Q: What does r²SCAN give for KNi2S3 in R-3m?
A: The net magnetic moment μ is 0.00 Bohr magnetons per atom.

Q: What does r2SCAN+rVV10 give for Cs4MnZr2Cl12 in P3m1 (remark: the magnetic order is undecided)?
A: The net magnetic moment μ is 0.00 Bohr magnetons per atom.

Q: What does r²SCAN give for SrAu2Ge2 in I4/mmm?
A: The net magnetic moment μ is 0.00 Bohr magnetons per atom.

Q: What does r²SCAN give for Pb3IF5 in P-6m2?
A: The net magnetic moment μ is 0.00 Bohr magnetons per atom.

Q: What does r2SCAN+rVV10 give for TaPt in P4/mmm?
A: The net magnetic moment μ is 0.00 Bohr magnetons per atom.

Task: estimate the r2SCAN+rVV10 result for La3Th2Sn3C in P63/mcm.
Answer: net magnetic moment μ 0.00 Bohr magnetons per atom

Q: What does r²SCAN give for K2Mg3AgSb3 in P-6?
A: The net magnetic moment μ is 0.00 Bohr magnetons per atom.

Q: What does HSE06+D3 give for Cs2PbI2Br2 in I4/mmm?
A: The net magnetic moment μ is 0.00 Bohr magnetons per atom.

Q: What does r²SCAN give for CuGa2SbTe2 in I-4m2?
A: The net magnetic moment μ is 0.00 Bohr magnetons per atom.

Task: estimate the r²SCAN result for K5BiMoO4 in P-1.
Answer: net magnetic moment μ 0.00 Bohr magnetons per atom

Task: estimate the PBE result for LaPd2H7 in P4/mmm.
Answer: net magnetic moment μ 0.00 Bohr magnetons per atom

Q: What does r2SCAN+rVV10 give for BaHf2S4 in P2/m?
A: The net magnetic moment μ is 0.00 Bohr magnetons per atom.

Task: estimate the r2SCAN+rVV10 result for Nb2Se3 in P21/m.
Answer: net magnetic moment μ 0.00 Bohr magnetons per atom

Q: What does r2SCAN+rVV10 give for Tl3InMo2O8 in C2?
A: The net magnetic moment μ is 0.00 Bohr magnetons per atom.

Q: What does r²SCAN give for 211 MAX phase Lu2SnC?
A: The net magnetic moment μ is 0.00 Bohr magnetons per atom.

Q: What does r2SCAN+rVV10 give for RaIn2Sb2 in P-6m2?
A: The net magnetic moment μ is 0.00 Bohr magnetons per atom.